formula; case; theory; remark; C_Q(⁷¹Ga) [MHz]
amorphous 1:2:1 indium-gallium-zinc oxide; "Ga atom (bonded to 5 O; 2.38 Å from the defect) at interstitial H (charge +1; as a hydroxyl; nearest metals Ga at 2.4 Å, Ga at 2.4 Å, Zn at 2.4 Å, Ga at 2.7 Å and Zn at 2.9 Å)"; HSE06 on r2SCAN geometries; "such values missed their lab check; a learned potential made the glass; the sign means little, as η is near 1"; -13.4